First-principles data

According to vdW-DF2, ScAl3N4 in Cm (+2% biaxial strain in the (100) plane) (remark: doubtful) has an electron effective mass m* of 0.95 m0.
According to GLLB-SC, a two-dimensional (2D) nanosheet of lead(II) oxide (PbO) has an electron effective mass m* of 0.43 m0.
At the DFT (LDA) level, Ti2N2O in Cmc21 (+1.2% shear strain between [100] and [001]) shows an electron effective mass m* of 0.93 m0.
According to rev-vdW-DF2, HfSi5N8 in I-4 has an electron effective mass m* of 0.78 m0.
At the DFT-r2SCAN level, silver thiophosphate (Ag3PS4) in Pmn21 (+3.6% biaxial strain in the (001) plane) shows an electron effective mass m* of 0.25 m0.
According to SCAN, chromium(II) oxide (CrO) in P42/mmc (+0.8% biaxial strain in the (001) plane) has an electron effective mass m* of 0.88 m0.
At the WC level, AlIn3O6 in R3 shows an electron effective mass m* of 0.18 m0.
At the DFT-r2SCAN level, HfZr2GeS8 in Pmm2 shows an electron effective mass m* of 0.41 m0.
At the DFT-PBE level, Pb3SSeTe in Imm2 shows an electron effective mass m* of 0.58 m0.
According to DFT-PBE, Y3ScO6 in P3m1 (on the lattice of La3ScO6) has an electron effective mass m* of 1.26 m0.
According to DFT-PBEsol, Sc5GaN6 in C2/m (on the lattice of Sc5InN6) has an electron effective mass m* of 0.29 m0.
At the DFT-r2SCAN level, Ba3HfSn2O9 in P4/mmm shows an electron effective mass m* of 0.28 m0.
According to DFT (LDA), Mo2SeTe3 in P3m1 has an electron effective mass m* of 0.45 m0.
According to rVV10, GaB3N2P2 in Pmm2 (at 2 GPa) has an electron effective mass m* of 0.48 m0.
At the GFN1-xTB (tight binding) level, 21R-SiC in R3m (+3% uniaxial strain along [1-100]) shows an electron effective mass m* of 0.58 m0. Measurements on unstrained SiC (α, wurtzite, P63mc) find an electron mass of 0.6 m_e.
At the DFT-PBE level, ZnGeTi2O6 in R3 (-2% biaxial strain in the (0001) plane) shows an electron effective mass m* of 1.60 m0.